We ran r2SCAN+rVV10 on MgCd3S4 in P-43m and found that its αV/3 at 300 K (r2SCAN, full QHA) is 3.9 ×10⁻⁶ K⁻¹, its percentage of the positive CTE contribution offset by negative-Grüneisen modes at 300 K (r2SCAN) is 48 % and its absolute difference between the r2SCAN+vdW mean linear thermal expansion coefficient at 300 K and 17 × 10⁻⁶/K is 13.23 ×10⁻⁶ K⁻¹.

We ran DFT-r2SCAN on RuSi2 in Cmce and found that its αV/3 at 300 K (r2SCAN, full QHA) is 6.6 ×10⁻⁶ K⁻¹ and its percentage of the positive CTE contribution offset by negative-Grüneisen modes at 300 K (r2SCAN) is 0.00 %.

We ran DFT-r2SCAN on Gd3YO6 in Ia-3 and found that its αV/3 at 300 K (r2SCAN, full QHA) is 6.8 ×10⁻⁶ K⁻¹ and its percentage of the positive CTE contribution offset by negative-Grüneisen modes at 300 K (r2SCAN) is 2 %.

We ran DFT-r2SCAN on Al2GeTe in I-42d and found that its αV/3 at 300 K (r2SCAN, full QHA) is 6.5 ×10⁻⁶ K⁻¹ and its percentage of the positive CTE contribution offset by negative-Grüneisen modes at 300 K (r2SCAN) is 14 %.

We ran r2SCAN+rVV10 on BeZnGe2As4 in I-42m and found that its αV/3 at 300 K (r2SCAN, full QHA) is 6.9 ×10⁻⁶ K⁻¹ and its percentage of the positive CTE contribution offset by negative-Grüneisen modes at 300 K (r2SCAN) is 3 %.

When WGeAs in C2/m is calculated with DFT-r2SCAN, the αV/3 at 300 K (r2SCAN, full QHA) is 6.7 ×10⁻⁶ K⁻¹ and the percentage of the positive CTE contribution offset by negative-Grüneisen modes at 300 K (r2SCAN) is 0.00 %.

When ZnScGaO4 in P4_122 is calculated with DFT-r2SCAN, the αV/3 at 300 K (r2SCAN, full QHA) is 7.1 ×10⁻⁶ K⁻¹ and the percentage of the positive CTE contribution offset by negative-Grüneisen modes at 300 K (r2SCAN) is 2 %.

When CaFeOSe in Pnma is calculated with DFT-r2SCAN, the αV/3 at 300 K (r2SCAN, full QHA) is 9.4 ×10⁻⁶ K⁻¹ and the percentage of the positive CTE contribution offset by negative-Grüneisen modes at 300 K (r2SCAN) is 7 %.